Calculated properties

formula, space group, system, method, result, observed
GeSiCSn, R3m, -, DFT (PBE), density of states within about 0.2 eV of the Fermi level 0.031 states/eV per atom, -
aluminium trichloride, C2/m, biaxially strained by -1.2% in the (001) plane, DFT (LDA), calculated band gap 4.88 eV, -
dipotassium hexachlorotungstate, Fm-3m, -, DFT (LDA), energy of formation -1.53 eV per atom, "formation enthalpy = -1380 kJ/mol (single crystal, 298 K)"
Mg2Cd3SeTe4, Cm, +3% uniaxial strain along [010], PBE0@PBE, calculated smallest direct gap 2.491 eV, -
tetragonal RuTa, -, -, LDA (VWN), calculated band gap 0.00 eV, -
Cd6Se5Te, Cm, biaxially strained by +1.6% in the (100) plane, PET-MAD-S 1.6 (machine-learned potential), "energy relative to the unstrained cell 3.131 meV/atom; mean in-plane stress, positive in tension 1.029 GPa", -
hafnium(IV) silicate, F-43m, -, DFT (PBE), density 3.207 g/cm³; mean distance to the nearest neighbour 1.684 Å; lattice constant a 8.244 Å; mean distance from the Hf site to its 4 nearest neighbours 1.937 Å, "HfSiO4 (zircon type (hafnon), I41/amd): density = 6.97 g/cm³ (synthetic)"
orthorhombic barium carbonate, Pnma, -, DFT (PBEsol), mean electron mass 0.92 electron masses, -